1. InIr2B2 in Fddd, #70: r2SCAN C_abs/V of a small sphere in water (400–700 nm) 9.2 μm²/μm³, C_abs/V of a small sphere in water (700–1350 nm) 6.5 μm²/μm³
2. Sn3CuRu2Mg3 in P-62m, #189: r2SCAN maximum ρλ over the transport axes 21.0 ×10⁻¹⁶ Ω m²
3. PbCd3Cl8 in R-3m: HSE06 calculated band-gap energy 4.03 eV
4. PdPtZn4 in C2/m: r2SCAN maximum ρλ over the transport axes 14.7 ×10⁻¹⁶ Ω m²
5. Sc2OBr2 in C2/m, #12: r2SCAN+rVV10 shifted to the HSE06 gap calculated energy difference ΔE (absorption onset minus band gap) 0.12 eV, energy at which direct absorption first reaches 10 per micrometre 1.22 eV, direct absorption coefficient at 589 nm 20 per μm, theoretical maximum power conversion efficiency of a 0.5 μm thick solar cell from direct absorption 19.2 %
6. C14H12BNO8 in P-1: r2SCAN+rVV10 shifted to the HSE06 gap energy at which direct absorption first reaches 1 per micrometre 4.65 eV, calculated energy difference ΔE (absorption onset minus band gap) 0.05 eV, energy at which direct absorption first reaches 10 per micrometre 4.82 eV, direct absorption coefficient at 589 nm 0.00 per μm, theoretical maximum power conversion efficiency of a 0.5 μm thick solar cell from direct absorption 0.0 %
7. C7H10N2O2 in P-1, #2: r2SCAN+rVV10 N 2p electron count per atom (filled states) 3.9, centroid of the occupied N 2p PDOS (E_VBM = 0) -5.21 eV
8. GaZr5Sb3 in P63/mcm, #193: r2SCAN magnitude of CQ(Sb) 83.5 MHz, maximum antimony nuclear quadrupole resonance (NQR) frequency 22.9 MHz
9. RbPTeO5 in P-1, #2: r2SCAN shifted to the HSE06 gap energy at which direct absorption first reaches 1 per micrometre 5.41 eV, calculated energy difference ΔE (absorption onset minus band gap) 0.10 eV, energy at which direct absorption first reaches 10 per micrometre 5.60 eV, direct absorption coefficient at 589 nm 0.00 per μm, theoretical maximum power conversion efficiency of a 0.5 μm thick solar cell from direct absorption 0.0 %
10. Al2Au8Mn in P-1, #2: r2SCAN total magnetic moment per atom 0.42 μB/atom
11. PtNi4Sc in F-43m, #216: r2SCAN + SOC spin contribution to the magnetization 0.29 T
12. ZrCeF7 in P21, #4: HSE06 calculated band-gap energy 4.44 eV
13. Ga2SeS2 in I41md: r2SCAN+rVV10 me* 0.50 m_0
14. Al3Pd2Mg2 in C2/m, #12: r2SCAN Pd 4d electron count per atom (filled states) 9.4, EF-referenced center of mass of the occupied Pd 4d partial DOS -4.12 eV, Al 3p electron count per atom (filled states) 2.6, EF-referenced center of mass of the occupied Al 3p partial DOS -3.39 eV
15. Al3Ca6Si8N18 in P1, #1: r2SCAN average volume per atom 11.8 Å3/atom
16. TaNb6Pd in Pm-3: r2SCAN C_abs/V of a small sphere in water (400–700 nm) 12 μm²/μm³, C_abs/V of a small sphere in water (700–1350 nm) 3.1 μm²/μm³
17. Ga7Y2 in P-3m1, #164: r2SCAN (remark: metallic, and in good metals electrons carry most of the heat) ratio of bulk modulus to shear modulus 2.44, longitudinal speed of sound 4.33 km s⁻¹, shear wave velocity 2.23 km s⁻¹, average sound velocity 2.50 km s⁻¹, ΘD 279 K, κ_min 0.69 W/mK
18. NaBaNpCl6 in P-31c: r2SCAN+rVV10 minimum neptunium–chlorine bond distance d_min 2.75 Å, minimum sodium–chlorine bond distance d_min 2.76 Å, minimum barium–chlorine bond distance d_min 3.07 Å
19. Co(N2H5)2(SO4)2 in P-1: r2SCAN+U+rVV10 shifted to the HSE06 gap principal index of refraction at λ = 589 nm with vibration direction 27° from c 1.63, principal refractive index at 589 nm (46° from b) 1.64, index of refraction at 589 nm along a principal axis tilted 35° from a 1.65
20. MoLa3O6 in R-3, #148: r2SCAN+U shifted to the HSE06 gap energy at which direct absorption first reaches 1 per micrometre 3.11 eV, calculated energy difference ΔE (absorption onset minus band gap) 0.25 eV, energy at which direct absorption first reaches 10 per micrometre 4.40 eV, direct absorption coefficient at 589 nm 0.00 per μm, theoretical maximum power conversion efficiency of a 0.5 μm thick solar cell from direct absorption 3.4 %
21. Rh6ZrY5 in Immm, #71: r2SCAN (remark: metallic, and in good metals electrons carry most of the heat) ratio of bulk modulus to shear modulus 3.75, longitudinal speed of sound 4.53 km s⁻¹, shear wave velocity 2.01 km s⁻¹, average sound velocity 2.27 km s⁻¹, ΘD 251 K, κ_min 0.66 W/mK
22. PdNiSrSb2 in P4/nmm, #129: r2SCAN maximum ρλ over the transport axes 52.9 ×10⁻¹⁶ Ω m²
23. Sr2Pd12Si7 in P-6: r2SCAN spectral width of the indefinite-permittivity range 0.00 eV, average interband ε₂ between 800 and 2500 nm 45
24. Fe10YLa in Pmmm, #47: r2SCAN plasma frequency ωp 3.63 eV, root-mean-square Fermi velocity 3.17 ×10⁵ m/s, interconnect figure of merit ρλ 16.3 ×10⁻¹⁶ Ω m², ħω_p,min 3.41 eV, largest principal plasma frequency 3.85 eV, ρλ product along the best axis 14.5 ×10⁻¹⁶ Ω m²